Computed values

| Compound | Symmetry | System | Method | Remark | Result | experiment |
|---|---|---|---|---|---|---|
| intermetallic Y₂ZrCo₂ | Immm, orthorhombic | - | r²SCAN | - | average volume per atom 20.4 Å³ per atom | - |
| Rb₂KCoH₆ (rubidium potassium cobalt hydride) | Fm3̄m, cubic | substitutional Ca impurity at the Rb site (Ca(Rb)), 1 in 8 | r²SCAN | - | unit-cell parameter a 8.262 Å; mean dopant-site bond length (CN = 12) 2.714 Å; change in average atomic volume -3.451 % | - |
| intermetallic GaAl₅ | P6̄m2, hexagonal | substitutional Cu impurity at the Ga site (Cu(Ga)), 1 in 4 | PET-MAD-S 1.6 (machine-learned potential) | - | ΔE_sub -0.19 eV | - |
| Pt3Al | I4/mcm | As substituting for Al, 1 in 8 | rVV10 | - | electronic DOS in a window of about ±0.4 eV centered on the Fermi energy 0.477 states/eV per atom | - |
| Hf₃Si₂ (hafnium silicide) | P4/mbm, tetragonal | substitutional In impurity at the Si site (In(Si)), 1 in 12 | LDA | - | electronic DOS in a window of about ±0.4 eV centered on the Fermi energy 0.680 states/eV per atom | - |
| VO₂ (vanadium oxide) | I4/m, tetragonal | (100) surface, 5.0 Å film | LDA | - | work function 5.51 eV | VO2 (P21/c): work function = 4.81 eV |
| SnPb3Se4 | C2/m | - | LDA | - | average volume per atom 28.0 Å³ per atom | - |
| C3N2H4I | C2/m | sheet, 1 layer | rVV10 | - | VBM depth below vacuum 5.54 eV | - |
| RbScS₂ (rubidium scandium sulfide) | R3̄m, rhombohedral | (112̄0) surface, 11.4 Å film | HSE | - | surface formation energy 0.48 J/m2 | - |
| MgTe (magnesium telluride) | P4₂/mnm, tetragonal | - | HSEsol | - | calculated Eg 3.15 eV | MgTe (phase not stated): band gap = 3.49 eV |
| PbSn2S3 | P-3m1 | In substituting for Pb, 1 in 4 | HSE | doubtful: it includes the strain energy of another functional's geometry | ΔE_sub 0.33 eV | - |
| Ta₃O₇F | Cmmm, orthorhombic | substitutional S impurity at the O site (S(O)) (site 3 of 3), 14.3% S | HSE | - | calculated largest gap near EF 2.675 eV; calculated HOMO-LUMO gap 2.675 eV | - |
| Mg6ZnIn2 | P-62m | neutral Mg vacancy (12-fold site), 27-atom cell | vdW-DF2 | - | electronic DOS in a window of about ±0.4 eV centered on the Fermi energy 0.407 states/eV per atom | - |
| Li2Ga2S2TeSe | P1 | - | B3LYP+SOC | - | calculated Eg 3.49 eV | - |
| Cd3Zn2SeTe4 | I-4m2 | (100) surface, 8.8 Å film | HSE | - | surface formation energy 0.22 J/m2 | - |
| Ir₂Rh₂Zn₂AlIn | P4̄2m, tetragonal | - | MACE-MPA-0 (machine-learned potential) | - | GH 78.24 GPa; Young's modulus (Voigt–Reuss–Hill average) 204.8 GPa; maximum zone-centre phonon frequency ω_max of the modelled cell 293.8 1/cm; ΔH_mix relative to IrRhZnAl (P4̄3m) and IrRhZnIn (P4̄3m) 27.41 meV/atom; Poisson's ratio νH in the Hill approximation 0.309; longitudinal sound velocity vl (polycrystalline) 4.810 km/s | - |
| intermetallic Ti₃NiAl₆ | Amm2, orthorhombic | - | AM05 | doubtful: it includes the strain energy of another functional's geometry | ΔH_mix relative to Ti₂Al₃ (I4/mmm) and Ni₂Al₃ (I4/mmm) 60.89 meV/atom | - |
| ordered InP₀.₇₅As₀.₂₅ | Pm, monoclinic | neutral P vacancy (V(P)) (site 1 of 6), 32-atom cell | HSE | - | calculated HOMO-LUMO gap 0.000 eV | - |
| FrNa₂SbS₄ | I4̄2m, tetragonal | neutral Sb vacancy (V(Sb)), 32-atom cell | DSH | - | calculated HOMO-LUMO gap 1.233 eV; net magnetic moment of the simulation cell (spin only) 1 μ_B; largest local magnetic moment (spin contribution) 0.150 μ_B | - |
| In2Ga2N3As | R3m | (11-20) surface, 3.5 Å film | rev-vdW-DF2 | doubtful: it includes the strain energy of another functional's geometry | surface formation energy 0.78 J/m2 | - |
| (110) intermetallic TiNiZnIn surface | F4̄3m, cubic | 8.7 Å film | WC | doubtful: this method may have relaxed the cell to another structure than the given one | work function 4.34 eV | - |
| (112̄0) intermetallic AgCu₃Al₃ surface | R3m, rhombohedral | 4.1 Å film | PET-MAD-S 1.6 (machine-learned potential) | doubtful: the cells may differ in a second way, such as a distortion that only some of them made, so their differences needn't come from the stated change | surface formation energy 1.27 J/m2 | - |
| intermetallic SrAuGa₂Sn | Imm2, orthorhombic | - | r²SCAN | - | electronic DOS in a window of about ±0.2 eV centered on the Fermi energy 0.300 states/eV per atom | - |
| CuSi₂P₃ | Cm, monoclinic | - | HSE | - | calculated largest gap near EF 0.296 eV; calculated HOMO-LUMO gap 0.296 eV | - |
| Hf₂Zr₅C₇ (hafnium zirconium carbide) | R3̄m, rhombohedral | neutral Zr vacancy (V(Zr)) (site 1 of 3), 42-atom cell | r²SCAN+SOC | - | electronic DOS in a window of about ±0.4 eV centered on the Fermi energy 0.262 states/eV per atom | - |
| Cu₂SnS₃ (copper tin sulfide) | Cmc2₁, orthorhombic | (110) surface, 11.4 Å film | HSEsol | - | electron affinity (EA) 4.62 eV | - |
| Mg2WPd9 | P4/mmm | neutral Pd-on-W antisite, 48-atom cell, from the pure elements | r²SCAN | - | formation enthalpy 0.04 eV | - |
| Ca₂Sn₂TeSeO₁₂ | C2, monoclinic | - | GGA-PBEsol | - | ΔEf -1.77 eV/atom | - |
| CdI2-type HfS₂ | - | substitutional Ga impurity at the Hf site (Ga(Hf)), 1 in 9 | r²SCAN+D3(BJ)-ATM | - | ΔE_sub 5.10 eV | - |
| inverse perovskite Ca₃SnO | - | - | HSE | - | calculated largest gap near EF 0.381 eV; calculated HOMO-LUMO gap 0.381 eV | - |
| Nb₃Se₅ (niobium selenide) | P1, triclinic | neutral Se vacancy (V(Se)) (site 7 of 10), 48-atom cell, Nb-rich | GGA-PBEsol | - | formation enthalpy 1.57 eV | - |
| (110) intermetallic Ni₄ZnAl₃ surface | P4/mmm, tetragonal | 4.0 Å film | GGA-PBEsol | - | work function 4.71 eV | - |